formula; case; functional; remark; barrier height from the separately adsorbed reactants [eV]
*RuO(OH) + *H → *RuO + *H2O on Ru(10-11); -; rev-vdW-DF2; "this method missed its lab check; the saddle is only one stage's, and another may be higher; DFT didn't follow the whole path"; 1.20
*CHCCH + *O → *CHCC + *OH on Mo(111); -; RPBE//rev-vdW-DF2; -; 1.22
reaction Rh(Me-amd)* + H* → Rh* + HMe-amd* on Rh(111); HMe-amd: N,N'-dimethylacetamidine, Me-amd: N,N'-dimethylacetamidinate; RPBE//rev-vdW-DF2; "the saddle is only one stage's, and another may be higher; DFT didn't follow the whole path"; 0.53
*C2H2 + *O → *CHC + *OH on Ir(111); -; rev-vdW-DF2; this method missed its lab check; 1.72